[HSE06 on r2SCAN geometries] amorphous In-Ga-Zn oxide (In:Ga:Zn = 1:4:1), O atom (bonded to 1 In, 1 Ga and 1 Zn at 1.83 to 2.15 Å), defect-free, quenched sample 8 (remark: such values missed their lab check; a learned potential made the glass): ¹⁷O quadrupole coupling constant (C_Q) = 5.25 MHz
[DFT-r2SCAN] a-InZnO (In:Zn = 2:1), O atom (bonded to 4 In; 3.31 Å from the defect) at interstitial H (charge +1; as a hydroxyl; nearest metals Zn at 2.4 Å, In at 2.8 Å, In at 2.8 Å, In at 2.9 Å and In at 3.2 Å) (remark: such values missed their lab check; a learned potential made the glass; the sign means little, as η is near 1): ¹⁷O quadrupole coupling constant (C_Q) = -1.92 MHz, electric field gradient asymmetry parameter = 0.92
[DFT-r2SCAN] amorphous Ga-Zn oxide (Ga:Zn = 2:1), O atom (bonded to 3 Ga at 1.84 to 1.91 Å), defect-free, quenched sample 3 (remark: such values missed their lab check; a learned potential made the glass): ¹⁷O quadrupole coupling constant (C_Q) = 4.84 MHz, electric field gradient asymmetry parameter = 0.69
[LAK on r2SCAN geometries] a-GaZnO (Ga:Zn = 1:5), O atom (bonded to 4 Zn; 3.05 Å from the defect) at an O vacancy (charge 0; the missing O was bonded to 5 Zn; nearest metals Zn at 1.9 Å, Zn at 2.0 Å, Zn at 2.1 Å, Zn at 2.4 Å and Zn at 2.6 Å) (remark: such values missed their lab check; a learned potential made the glass): ¹⁷O quadrupole coupling constant (C_Q) = -2.48 MHz
[HSE06 on r2SCAN geometries] amorphous In-Ga oxide (In:Ga = 2:1), O atom (bonded to 1 In and 3 Ga; 2.68 Å from the defect) at an O vacancy holding two H (charge 0; as two H on metals; the missing O was bonded to 1 In and 2 Ga; nearest metals Ga at 2.0 Å, Ga at 2.1 Å, In at 2.4 Å, In at 2.9 Å and Ga at 3.6 Å) (remark: such values missed their lab check; a learned potential made the glass): ¹⁷O quadrupole coupling constant (C_Q) = 2.33 MHz
[HSE06 on r2SCAN geometries] amorphous In-Ga-Zn-O (In:Ga:Zn = 2:3:1), O atom (bonded to 2 In and 2 Zn at 2.03 to 2.16 Å), quenched sample no. 7, free of defects (remark: such values missed their lab check; a learned potential made the glass): ¹⁷O quadrupole coupling constant (C_Q) = 3.22 MHz
[LAK on r2SCAN geometries] a-InGaO (In:Ga = 1:5), O atom (bonded to 1 In and 2 Ga; 3.19 Å from the defect) at an O vacancy (charge 0; the missing O was bonded to 1 In and 2 Ga; nearest metals Ga at 1.6 Å, Ga at 2.1 Å, In at 2.2 Å, Ga at 3.0 Å and Ga at 3.3 Å) (remark: such values missed their lab check; a learned potential made the glass): ¹⁷O quadrupole coupling constant (C_Q) = 3.93 MHz
[LAK on r2SCAN geometries] a-InGaO (In:Ga = 1:2), O atom (bonded to 2 In and 1 Ga; 2.38 Å from the defect) at interstitial H (charge -1; as a hydroxyl; nearest metals Ga at 2.4 Å, Ga at 2.5 Å, Ga at 2.8 Å, In at 2.9 Å and In at 3.2 Å) (remark: such values missed their lab check; a learned potential made the glass; metals trap two of the electrons, and in HSE06 such forms are almost never as stable as charge +1; includes a lasting rearrangement of the glass): ¹⁷O quadrupole coupling constant (C_Q) = 5.13 MHz
[HSE06 on r2SCAN geometries] amorphous In-Ga-Zn-O (In:Ga:Zn = 3:1:1), O atom (bonded to 2 In and 1 Zn; 3.91 Å from the defect) at an O vacancy with one H 3.9 Å away (charge +1; as H on metal; the missing O was bonded to 1 In and 3 Zn; the metals nearest to the vacant site are Zn at 2.0 Å, Zn at 2.1 Å, Zn at 2.4 Å, In at 2.5 Å and In at 3.0 Å) (remark: such values missed their lab check; a learned potential made the glass): ¹⁷O quadrupole coupling constant (C_Q) = 5.12 MHz
[LAK on r2SCAN geometries] a-GaZnO (Ga:Zn = 1:2), O atom (bonded to 1 Ga and 2 Zn; 1.71 Å from the defect) at interstitial H (charge -1; as a hydroxyl; nearest metals Zn at 2.4 Å, Zn at 2.4 Å, Zn at 2.4 Å, Zn at 2.7 Å and Ga at 2.9 Å) (remark: such values missed their lab check; a learned potential made the glass; it may ionize in a larger cell; metals trap two of the electrons, and in HSE06 such forms are almost never as stable as charge +1; includes a lasting rearrangement of the glass): ¹⁷O quadrupole coupling constant (C_Q) = 2.89 MHz
[LAK on r2SCAN geometries] amorphous In-Ga-Zn-O (In:Ga:Zn = 2:1:3), O atom (bonded to 2 In and 2 Zn; 3.86 Å from the defect) at interstitial H (charge -1; as a hydroxyl; nearest metals Zn at 2.4 Å, Ga at 2.4 Å, Zn at 2.4 Å, Zn at 2.7 Å and Ga at 3.1 Å) (remark: such values missed their lab check; a learned potential made the glass; it may ionize in a larger cell; metals trap two of the electrons, and in HSE06 such forms are almost never as stable as charge +1): ¹⁷O quadrupole coupling constant (C_Q) = 2.43 MHz
[HSE06 on r2SCAN geometries] amorphous In-Ga-Zn-O (In:Ga:Zn = 3:2:1), O atom (bonded to 2 In and 2 Ga; 2.72 Å from the defect) at an O vacancy (charge 0; the missing O was bonded to 1 In, 1 Ga and 2 Zn; nearest metals In at 1.7 Å, Zn at 1.9 Å, Zn at 2.2 Å, Ga at 2.6 Å and In at 3.6 Å) (remark: such values missed their lab check; a learned potential made the glass; includes a lasting rearrangement of the glass; the sign means little, as η is near 1): ¹⁷O quadrupole coupling constant (C_Q) = -4.13 MHz